Calculated properties

Crystal	Space group	Case	expt.	Theory	Calculated energy band gap [eV]
Rh2Si	Pnma	(100) surface, 10.7 Å film	-	HSE06	0.00
Tl4InBr5	I4/m	-	-	r²SCAN+rVV10	2.14
Y2IrSi2	-	(100) film, ≈13-Å-thick layer, indices in the ordered crystal's lattice basis	-	HISS+SOC	0.00
La3NbO7	Cmcm	-	La3NbO7 (phase not stated): band gap 3.9 eV (powder)	r²SCAN	3.33
Lu2PbCl2	R-3m	-	-	r²SCAN+rVV10	0.00
Hf2O	P4_2/mnm	-	-	GGA-PBEsol	0.00
La2PdNiCu	P21/m	(110) surface, 14.1 Å film	-	HSEsol	0.00
InBiO2	-	(10-10) film, ca. 9 Å thick, in the ordered crystal's own setting, outermost Bi sites occupied by Sb	-	HSE06	0.00